Simulation summary

SrMgSn2O6 [R3] / hybrid DFT (HSE06) / theoretical VBM–CBM gap 4.2 eV
Tl3PS4 [R3m] / r2SCAN+rVV10 / theoretical VBM–CBM gap 1.6 eV [observed: Tl3PS4 (Pnma): band gap = 2.2 eV (from P K emission and absorption edges, error 0.3 eV, X-ray emission and absorption)]
NaAgO₂ [No. 62] / r2SCAN+rVV10 / theoretical VBM–CBM gap 0.5 eV
KBr₃ [No. 58] / G0W0 with spin-orbit coupling / theoretical VBM–CBM gap 4.5 eV